First-principles data

Task: estimate the MACE-MPA-0+D3(BJ) (machine-learned potential) result for a neutral O vacancy (site 2 of 5) in NaBaScSi2O7 (P21/m) (24-atom cell, from the pure elements).
Answer: energy of formation 6.43 eV

Task: estimate the r²SCAN result for the (010) surface of Ti2Cu3Al (Cmmm) (12.7 Å film).
Answer: near-Fermi-level density of states (DOS, window half-width ≈ 0.2 eV) 0.601 states/eV per atom, spin polarisation in the vicinity of the Fermi level 15.29 % and maximum local spin moment 0.666 μB

Task: estimate the HSE result for CoCu8 (Immm).
Answer: net magnetic moment μ 0.22 Bohr magnetons per atom

Q: What does DFT-LDA give for a rhombohedral LaAg2Zn(11-20) slab (R-3m) (film thickness 11.4 Å)?
A: The near-Fermi-level density of states (DOS, window half-width ≈ 0.2 eV) is 0.786 states/eV per atom.

Task: estimate the r²SCAN result for a neutral Ag vacancy in CaAg2ZnF8 (C2/m) (24-atom cell, from the pure elements).
Answer: energy of formation 2.78 eV

Task: estimate the r²SCAN result for a tetragonal BaY2Ag3(110) slab (P4/mmm) (film thickness 10.5 Å).
Answer: near-Fermi-level density of states (DOS, window half-width ≈ 0.2 eV) 0.820 states/eV per atom

Task: estimate the DFT-LDA result for a monoclinic Pd8Au3(100) slab (C2/m) (film thickness 8.5 Å).
Answer: WF 5.32 eV

Task: estimate the r²SCAN result for monoclinic Bi3AsSe3 (P21/m).
Answer: cell length a 8.576 Å, lattice parameter b 4.210 Å, length of lattice vector c 12.15 Å, D_calc 7.198 g/cm3, mean nearest-neighbour distance 2.757 Å and interaxial angle β in the conventional cell 99.20 °

Q: What does PET-OMat-S (machine-learned potential) give for monoclinic Y3RhNi (P21/m)?
A: The Hill shear modulus is 18.92 GPa, the E_VRH is 52.03 GPa, the Poisson's ratio from the Hill-averaged bulk and shear moduli is 0.375, the polycrystalline longitudinal sound velocity is 3.916 km/s, the aggregate shear-wave velocity V_S is 1.752 km/s and the elastic Debye temperature θ_D is 206.7 K.

Q: What does MACE-MPA-0 (machine-learned potential) give for a Sn dopant on an As site (site 3 of 5) in monoclinic In6Ga2As5Sb3 (Pm) (1 in every 10 substituted)?
A: The substitutional energy is 0.63 eV.

Q: What does PET-OMat-S (machine-learned potential) give for a Mg dopant on a Co site in hexagonal TiCoSi (P-62m) (1 in every 9 substituted)?
A: The substitutional energy is 1.67 eV.

Q: What does PBEsol+D3 give for a trigonal GaAl2As3(11-20) slab (P3m1) (film thickness 6.0 Å)?
A: The electron affinity χ is 4.89 eV.

Task: estimate the GGA-PBEsol result for neutral antisite La on the Pt sublattice (site 1 of 2) in orthorhombic La5Pt2Sn (Fmmm) (32-site supercell, all Δμ = 0 relative to the elemental phases).
Answer: energy of formation 2.99 eV

Task: estimate the r2SCAN+rVV10+SOC result for monoclinic Rb2ThPbS4 (P2/m).
Answer: calculated largest spacing between adjacent energy levels near the Fermi level 2.102 eV and calculated HOMO-LUMO energy gap ΔE_HL 2.102 eV

When bulk TiSi2 (ε) is measured, the band gap is 0 eV (metallic, no gap).
Task: estimate the HISS result for a C40 titanium disilicide(11-20) slab (P6222) (film thickness 6.2 Å).
Answer: calculated bandgap 0.00 eV

Task: estimate the WC result for a (101) film of Ti3RuZn2 (about 9 Å thick ({310} on the underlying cubic axes), with Zr for the outermost Ti).
Answer: near-Fermi-level density of states (DOS, window half-width ≈ 0.2 eV) 0.776 states/eV per atom and spin polarisation in the vicinity of the Fermi level -1.26 %

Q: What does BEEF-vdW give for Zn substituting for Pd in ZrPdAs (P63/mmc) (1 in 12)?
A: The substitutional energy is 1.23 eV.

Q: What does r²SCAN give for triclinic Cs3Li3Fe3AsS5 (P1) (middle dopant pair)?
A: The maximum local spin moment is 3.386 μB.

Task: estimate the rVV10 result for a hexagonal TaSnSe2(11-20) slab (P-6m2) (film thickness 10.2 Å) (remark: doubtful).
Answer: near-Fermi-level density of states (DOS, window half-width ≈ 0.2 eV) 0.431 states/eV per atom

Task: estimate the HSE result for the neutral Mg vacancy in monoclinic Na2MgZrSe4 (P2/m) (supercell of 32 atoms).
Answer: calculated largest spacing between adjacent energy levels near the Fermi level 1.422 eV, calculated HOMO-LUMO energy gap ΔE_HL 0.000 eV, total spin magnetic moment of the cell 0.000 μB and maximum local spin moment 0.000 μB

Q: What does GGA-PBEsol give for Mn3Fe (I4/mmm) (remark: doubtful)?
A: The net magnetic moment μ is 0.05 Bohr magnetons per atom.

Task: estimate the HSE result for an orthorhombic Pd4Au5(001) slab (Immm) (film thickness 11.9 Å).
Answer: WF 5.14 eV

Task: estimate the HISS result for the (11-20) surface of Ta2RuNiSi2 (R3m) (6.1 Å film).
Answer: calculated bandgap 0.00 eV

Task: estimate the GGA-PBEsol result for the (100) surface of W2P3 (C2/m) (10.4 Å film).
Answer: WF 5.37 eV

In experiments on PdHg (P4/mmm), the formation enthalpy is -11.3 kcal/mol.
Task: estimate the SevenNet-l3i5 (machine-learned potential) result for cubic PdHg (P213).
Answer: formation energy per atom -0.11 eV per atom

Q: What does GGA-PBEsol give for a neutral Ta vacancy in Ti6Ta2Mo (P-3) (27-atom cell, from the pure elements)?
A: The energy of formation is 1.40 eV.

Task: estimate the r2SCAN+SOC result for the (11-20) surface of InAl2P2Sb (P3m1) (8.1 Å film).
Answer: electron affinity χ 4.03 eV

Task: estimate the r²SCAN result for neutral interstitial S in monoclinic Hg3Zn5SSe7 (Pm) (32-site supercell, all Δμ = 0 relative to the elemental phases).
Answer: energy of formation 1.52 eV

Q: What does optB88-vdW give for a P dopant on a S site in monoclinic Cu2GeSSe2 (Cm) (1 in every 6 substituted) (remark: doubtful: it includes the strain energy of another functional's geometry)?
A: The substitutional energy is 0.51 eV.

Task: estimate the GGA-PBEsol result for a slab model of the (100) surface of CeCu2Si2 (around 8 angstroms thick, outermost cerium swapped out for lanthanum).
Answer: WF 3.83 eV

Q: What does GGA-PBEsol give for orthorhombic Y6RhZn5 (Cmmm)?
A: The bulk elastic modulus is 74 GPa.

Q: What does HSE06+D3(BJ) give for rhombohedral YHI2 (R3m)?
A: The average volume per atom is 24.9 Å3/atom.